First-principles data

r²SCAN + transition-state theory with r²SCAN vibrations run on Al vacancy on Al/Y-terminated D019 Al3Y(10-10), unreconstructed, termination with the lowest surface energy (remark: this method missed its lab check on pure metals' adatoms) finished: log10 D_defect (cm²/s) at 300 °C, ∥ [001] = -9.2, log10(δD_s / cm³ s⁻¹) at 100 °C along [001], stoichiometric crystal = -37.6, log10(δD_s / cm³ s⁻¹) at 300 °C along [001], stoichiometric crystal = -27.4, log10(δD_s / cm³ s⁻¹) at 400 °C along [001], stoichiometric crystal = -24.6
r²SCAN + transition-state theory with r²SCAN vibrations run on ScSi in Cmcm, Si vacancy (remark: this method missed its lab check on diffusion in compounds; a lower path may exist) finished: log10(D_defect,b / cm² s⁻¹) at 300 °C = -35.0
RPBE + transition-state theory with r²SCAN vibrations run on AuAl in P21/m, Au-Al divacancy, beta = 92° (remark: the same calculation in r2SCAN missed its lab check on diffusion in compounds; a lower path may exist) finished: log₁₀(D_def/(cm² s⁻¹)) at 300 °C across (001) = -7.3
PBEsol + transition-state theory with r²SCAN vibrations run on Al3Nb in I4/mmm, Al vacancy, Strukturbericht D0_22 (remark: the same calculation in r2SCAN missed its lab check on diffusion in compounds) finished: log10 of the defect diffusivity in the basal plane in cm²/s at 300 °C = -9.3
r²SCAN + transition-state theory with r²SCAN vibrations run on PdAl in P213, Al vacancy (remark: this method missed its lab check on diffusion in compounds) finished: base-10 logarithm of the defect diffusivity in cm²/s at 300 °C = -10.7
PBEsol + transition-state theory with r²SCAN vibrations run on Al_ads on the Al/Cu-terminated (100) surface of CuAl (C2/m), ideally cut slab, termination of lowest surface energy, bulk cell with β = 125° (remark: the same calculation in r2SCAN missed its lab check on pure metals' adatoms; a lower path may exist; this ideal face wouldn't be stable in equilibrium) finished: base-10 logarithm of the defect diffusion coefficient (cm²/s) across [0-10] at 300 °C = -10.5, log10 of the surface-layer thickness–diffusivity product for mass transport (δD, cm^3 s^-1), 100 °C, across [0-10], at exact stoichiometry = -27.2, log10 of the surface-layer thickness–diffusivity product for mass transport (δD, cm^3 s^-1), 300 °C, across [0-10], at exact stoichiometry = -20.8, log10 of the surface-layer thickness–diffusivity product for mass transport (δD, cm^3 s^-1), 400 °C, across [0-10], at exact stoichiometry = -19.0
RPBE + transition-state theory with r²SCAN vibrations run on the Si vacancy on Lu-terminated CrB-type LuSi(010), ideal cut, lowest-energy termination (remark: the same calculation in r2SCAN missed its lab check on pure metals' adatoms; uses lower magnetic states in which it wasn't relaxed; this ideal face wouldn't be stable in equilibrium) finished: base-10 logarithm of the defect diffusion coefficient (cm²/s) across [001] at 300 °C = -24.0, log10 of the surface-layer thickness–diffusivity product for mass transport (δD, cm^3 s^-1), 100 °C, across [001], at exact stoichiometry = -62.6, log10 of the surface-layer thickness–diffusivity product for mass transport (δD, cm^3 s^-1), 300 °C, across [001], at exact stoichiometry = -43.5, log10 of the surface-layer thickness–diffusivity product for mass transport (δD, cm^3 s^-1), 400 °C, across [001], at exact stoichiometry = -38.3
r²SCAN + transition-state theory with r²SCAN vibrations run on Al3Zr in I4/mmm, Al on Zr's site paired with one Zr vacancy, D023 structure (remark: this method missed its lab check on diffusion in compounds; a lower path may exist; an unusually large prefactor, for which the harmonic approximation is untested) finished: log10(D_defect,c / cm² s⁻¹) at 300 °C = -43.2